First-principles data

We ran r²SCAN on monoclinic Ni2 Sn1 Y2 in P2/m, no. 10 and found that its unit-cell edge length a is 3.907 angstrom, its lattice constant b is 3.732 angstrom, its length of lattice vector c is 7.200 angstrom, its ρ_calc is 6.800 g cm⁻³, its average nearest-neighbour interatomic distance is 2.653 angstrom and its average distance d_avg from Ni to the 9 nearest atoms is 2.761 angstrom.
When the S_O defect in monoclinic O4 Pb1 Zr1 in C2/c, no. 15 (1/16 substitution) is calculated with r²SCAN, the unit-cell edge length a is 7.619 angstrom, the lattice constant b is 11.37 angstrom, the length of lattice vector c is 5.316 angstrom, the average nearest-neighbor distance at the 9-coordinate dopant site is 2.776 angstrom and the lattice volume change on a per-atom basis is 8.547 %.
When Pt2CuZn in R-3m is calculated with r²SCAN, the unit-cell edge length a is 2.790 angstrom, the length of lattice vector c is 25.02 angstrom, the ρ_calc is 15.34 g cm⁻³, the average nearest-neighbour interatomic distance is 2.629 angstrom and the minimum distance between any two atoms is 2.625 angstrom.
When tetragonal Cu3 Sb1 Te4 in I-42m, no. 121 is calculated with r²SCAN, the unit-cell edge length a is 6.078 angstrom, the length of lattice vector c is 12.09 angstrom, the ρ_calc is 6.122 g cm⁻³, the average nearest-neighbour interatomic distance is 2.596 angstrom and the minimum distance between any two atoms is 2.560 angstrom.
When hexagonal Al1 Mg2 Pt1 in P6_3/mmc, no. 194 is calculated with r²SCAN, the unit-cell edge length a is 4.349 angstrom, the length of lattice vector c is 8.615 angstrom, the ρ_calc is 6.371 g cm⁻³, the average nearest-neighbour interatomic distance is 2.682 angstrom and the minimum distance between any two atoms is 2.511 angstrom.
We ran r²SCAN on the Mg_Ti defect (next to 6 Pt, 4 Ti and 2 Zn) in orthorhombic Pt2 Ti3 Zn1 in Pmma, no. 51 (1/12 substitution) and found that its unit-cell edge length a is 13.66 angstrom, its lattice constant b is 2.840 angstrom, its length of lattice vector c is 4.768 angstrom, its average nearest-neighbor distance at the 12-coordinate dopant site is 2.815 angstrom and its lattice volume change on a per-atom basis is 0.431 %.
We ran r²SCAN on the Co_Ru defect in orthorhombic Al3 Ni2 Ru2 Ti1 in Amm2, no. 38 (doped with 25% cobalt) and found that its unit-cell edge length a is 2.972 angstrom, its lattice constant b is 11.93 angstrom, its length of lattice vector c is 5.723 angstrom, its average nearest-neighbor distance at the 14-coordinate dopant site is 2.700 angstrom and its lattice volume change on a per-atom basis is -1.719 %.
We ran r²SCAN on the Sb_Si defect in orthorhombic Pd5 Si1 in Cmcm, no. 63 (1/6 substitution) and found that its unit-cell edge length a is 2.925 angstrom, its lattice constant b is 15.84 angstrom, its length of lattice vector c is 7.705 angstrom, its average nearest-neighbor distance at the 8-coordinate dopant site is 2.620 angstrom and its lattice volume change on a per-atom basis is 1.903 %.